Computed values

GaPOS₃ [P1] (-1.2% uniaxial strain along [001]) was studied in r2SCAN, where its E_strain equals 0.307 meV/atom and its stress along the uniaxial loading direction (positive for tension) equals -0.387 GPa.
Within PET-OMAD-S (machine-learned potential), chalcopyrite silver aluminum telluride (+1.6% uniaxial strain along [110], other dimensions held) is found to have an E_strain of 1.701 meV/atom and a stress along the uniaxial loading direction (positive for tension) of 1.127 GPa.
Within Stillinger-Weber (force field), CdZnS₂ [P3m1] (+2% biaxial strain in the (0001) plane, other dimensions held) is found to have an E_strain of 10.30 meV/atom and an average in-plane stress (tensile positive) of 3.587 GPa.
Within r2SCAN, lithium niobite (LiNbO₂) (+0.8% biaxial strain in the (11-20) plane) is found to have an E_strain of 1.160 meV/atom and an average in-plane stress (tensile positive) of 2.891 GPa.
Within HSE06+D3(BJ), InSbSeTe2 [C2/m] (+3% uniaxial strain along [010]) is found to have an E_strain of 4.687 meV/atom and a stress along the uniaxial loading direction (positive for tension) of 1.761 GPa.
Mg2Cd3Te5 [I-4m2] (+0.8% uniaxial strain along [100]) was studied in r2SCAN, where its E_strain equals 0.271 meV/atom and its stress along the uniaxial loading direction (positive for tension) equals 0.311 GPa.
Al₂CO (aluminum monoxycarbide) [I4̄2d] (+1% uniaxial strain along [100]) was studied in PET-OMAD-S (machine-learned potential), where its E_strain equals 0.352 meV/atom and its stress along the uniaxial loading direction (positive for tension) equals 0.959 GPa.
InGaAl2N4 [P-42m] (+2% biaxial strain in the (001) plane) was studied in PBEsol, where its E_strain equals 6.301 meV/atom and its average in-plane stress (tensile positive) equals 4.224 GPa.